## MgZn₃Se₄ (space group P4̄3m), substitutional Si on the Se site (Si_Se), ordered alloy
DD-RSH-CAM results
distance from the Si atom to its nearest neighbour, Se (charge +4): 2.32 Å
displacement of the Si atom from the lattice site (charge +4): 2.45 Å
distance from the Si atom to its nearest neighbour, Zn (charge +2): 2.32 Å
displacement of the Si atom from the lattice site (charge +2): 1.85 Å
distance from the Si atom to its nearest neighbour, Zn (charge +1): 2.40 Å
displacement of the Si atom from the lattice site (charge +1): 0.85 Å